optB86b-vdW predicts that a bilayer of boron phosphide on WSSe (S-W-Se from the bottom) sliding from AbA Bc to AbA Ca stacking (sites lettered from the bottom, anions in capitals, strained to a common lattice) (remark: not checked against measurements) has an in-plane lattice constant of 3.221 angstrom.
LDA predicts that parallel-stacked bilayer MgCl2 sliding from AbC AbC to AbC BcA (stacking notation starts at the bottom, capitals mark anions) (remark: not checked against measurements) has an in-plane lattice parameter a constrained to the monolayer value of 3.560 angstrom, a ΔE_slide out of AbC AbC stacking of 8.82 meV per unit cell, a sliding barrier normalized by interface area, out of AbC AbC stacking of 0.803 meV/Å^2, a sliding barrier out of AbC BcA stacking of 8.74 meV per unit cell and a maximum restoring shear stress for interlayer sliding away from AbC AbC stacking of 204 MPa.